First-principles data

r²SCAN run on EuBi11O11(SO3)6F [P1] (remark: the magnetic order is undecided) finished: largest local moment = 6.57 μB, magnetization = 0.12 T, energy of the lowest non-ferromagnetic order relative to the ferromagnetic state = 0.0 meV per magnetic atom
r2SCAN+rVV10 run on MnRhBi3 [Cmmm] finished: largest local moment = 4.21 μB, magnetization = 0.00 T, absolute spin polarisation at the Fermi level = 0.00 %, energy of the lowest non-ferromagnetic order relative to the ferromagnetic state = -25 meV per magnetic atom
r2SCAN+rVV10 run on Nb10S18F3 [P3m1] (remark: the magnetic order is undecided) finished: largest local moment = 0.29 μB, magnetization = 0.02 T, absolute spin polarisation at the Fermi level = 54 %
r2SCAN+U run on Mn15O16 [Cmmm] finished: largest local moment = 4.24 μB, magnetization = 0.10 T, energy of the lowest non-ferromagnetic order relative to the ferromagnetic state = -56 meV per magnetic atom